Crystal  Space group  System  Theory  Energy of substitution [eV]
AgO5PZr  C2/c, #15  point defect Ge_P, site fraction 1/4  MACE-MPA-0 (machine-learned potential)  3.1
B2Ti3  P4/mbm, #127  point defect Zr_Ti (12-fold site), site fraction 1/18  DFT (r2SCAN)  0.9
Ca2Pd2Si  Fdd2, #43  point defect Hf_Ca, site fraction 1/12  DFT (r2SCAN)  1.5
Al5GaP6  P-4m2, #115  point defect B_Al (site 3 of 3), site fraction 1/20  PET-OMat-S (machine-learned potential)  1.7